According to Boltzmann transport in two models of scattering (r2SCAN's bands fitted to HSE06's, with spin-orbit coupling), Bi2SnTe4 (R-3m) (temperature: 600, bands: hse06, doping: 20) has a dual-sign Seebeck coefficient at 600 K of 0.0 μV/K.
According to Boltzmann transport in two models of scattering (r2SCAN's bands fitted to HSE06's, with spin-orbit coupling), PbSnTe2 (R-3m) (temperature: 600, bands: hse06, doping: 19) has a dual-sign Seebeck coefficient at 600 K of 0.0 μV/K.
According to Boltzmann transport in two models of scattering (r2SCAN's bands fitted to HSE06's, with spin-orbit coupling), ZnBa2Sb2 (No. 72) (temperature: 600, bands: hse06, doping: 19) has a dual-sign Seebeck coefficient at 600 K of 0.0 μV/K.
At the Boltzmann transport in two models of scattering (r2SCAN's bands fitted to HSE06's, with spin-orbit coupling) level, CuGePS (R3m) (temperature: 600, bands: hse06, doping: 19) shows a dual-sign Seebeck coefficient at 600 K of -191 μV/K.